formula	symmetry	system	functional	result
PdCu2Ga3	Pmc21	-	r²SCAN	stiffness matrix element C11 207 GPa; stiffness matrix element C12 117 GPa; stiffness matrix element C13 107 GPa; stiffness matrix element C22 133 GPa; stiffness matrix element C23 74.1 GPa; stiffness matrix element C33 154 GPa
orthorhombic Sc6Co2Ru	Immm	-	r²SCAN	average Bader volume of Sc 14.1 Å^3; average Bader volume of Co 24.3 Å^3; average Bader volume of Ru 35.9 Å^3
tetragonal LaRhPdP2	P4/nmm	-	r²SCAN	free-carrier plasma frequency 4.23 eV; Fermi velocity vF (rms) 5.75 ×10⁵ m/s; λ × ρ0 16.2 ×10⁻¹⁶ Ω m²; smallest principal plasma frequency 2.75 eV; max. plasma freq. 4.81 eV; resistivity scaling figure of merit ρλ for the best axis 12.5 ×10⁻¹⁶ Ω m²
tetragonal Cs2HgAlBr5	I4mm	-	r2SCAN+rVV10	mean atoms-in-molecules (AIM) charge on Cs 0.85 e; mean atoms-in-molecules (AIM) charge on Hg -0.01 e; mean atoms-in-molecules (AIM) charge on Al 2.34 e; mean atoms-in-molecules (AIM) charge on Br -0.80 e
ZrTaZn4	F-43m	-	r²SCAN	unscreened free-electron (Drude) plasma energy 2.79 eV; energy of the lowest plasmon mode 15.35 eV; plasmonic FOM (−Re ε/Im ε) at 633 nm 0.08; solar absorptance of an opaque sample 44 %; visible light transmittance of a 10 nm film 27 %; avg. Im ε_inter for λ from 800 to 2500 nm 41
orthorhombic BaPdIn	Pbcm	-	r²SCAN	ε1 at 633 nm -7.8; dielectric loss factor ε″ at 633 nm wavelength 17
orthorhombic SrLu2Se4	Pnma	-	r2SCAN+rVV10	m*_DOS (electrons) 0.52 m_0; electron effective density of states (Nc) at 300 K 9.4e+18 cm^-3; ΔE to next CB 0.30 eV; effective mass (holes) 0.65 m_0; density of states effective mass of holes 1.1 m_0; Nv at 300 K 2.7e+19 cm^-3
hexagonal Zr5CuSb3	P63/mcm	-	r²SCAN	average Bader volume of Zr 16.2 Å^3; average Bader volume of Cu 18.4 Å^3; average Bader volume of Sb 29.2 Å^3
ZrTaRu2	Fm-3m	99Ru Mössbauer spectrum	r²SCAN	δ(Ru) relative to metallic Ru -0.05 mm/s; nuclear quadrupole coupling constant of ruthenium 0.00 mm/s
Fr3NaLi2(BO3)2	P-1	-	r²SCAN	mean atoms-in-molecules (AIM) charge on Fr 0.86 e; mean atoms-in-molecules (AIM) charge on Na 0.88 e; mean atoms-in-molecules (AIM) charge on Li 0.89 e; mean atoms-in-molecules (AIM) charge on B 2.36 e; mean atoms-in-molecules (AIM) charge on O -1.66 e
rhombohedral Ni2FeAsO6	R3	-	r2SCAN+U	compression modulus 207 GPa
Ca2Cu15Ag2	R-3m	-	r²SCAN	imaginary part of the interband dielectric function at 0.5 eV 64; imaginary part of the interband dielectric function at 0.75 eV 34; imaginary part of the interband dielectric function at 1 eV 35; imaginary part of the interband dielectric function at 1.25 eV 24; imaginary part of the interband dielectric function at 1.5 eV 11; imaginary part of the interband dielectric function at 2 eV 7.7